Computed values

Formula; Case; Theory; Remark; A_iso(¹⁷⁷Hf) [MHz]; ¹⁷⁷Hf dipolar HFC A_dip (A∥ = A_iso + 2A_dip) [MHz]
m-hafnium oxide; substitutional chromium on the hafnium site, charge -1, spin 3/2, about C1 symmetry, nucleus: Hf with 7 O at 2.04 to 2.24 Å, 3.09 Å from the atom with the most spin; r2SCAN on HSE06 geometries; "hardly checked against measurements for such a metal; the isotropic part lacks core polarization"; 6.53; 0.24